When VCoAs (space group F-43m) is calculated with r²SCAN, the ρ$_{calc}$ is 7.35 g/cm^3, the energy relative to competing phases is 69 meV/atom, the atomization energy per atom is 4.46 eV/atom and the DOS at the Fermi level is 0.80 per eV per atom. We ran r²SCAN on RuAsSe (space group P21/c) and found that its ρ$_{calc}$ is 7.99 g/cm^3 and its atomization energy per atom is 4.38 eV/atom. In experiments on it, the density is 8.11 g/cm³ (arsenopyrite type, 298 K, X-ray density).